Crystal, System, Method, Remark, Result
amorphous Ga2O3, "O atom (bonded to 3 Ga; 2.48 Å from the defect) at an O vacancy holding one H (charge +1; as H on metal; the missing O was bonded to 3 Ga; nearest metals Ga at 1.9 Å, Ga at 2.1 Å, Ga at 2.1 Å, Ga at 3.0 Å and Ga at 3.2 Å)", r2SCAN meta-GGA, such values missed their lab check; a learned potential made the glass, ¹⁷O C_Q 4.45 MHz; EFG asymmetry parameter η 0.59
non-crystalline Ga-Zn oxide of metal composition Ga:Zn = 5:1, "O atom (bonded to 3 Ga at 1.85 to 2.02 Å), defect-free, melt-quenched sample 8", r2SCAN with semicore states, such values missed their lab check; a learned potential made the glass, ¹⁷O C_Q 4.62 MHz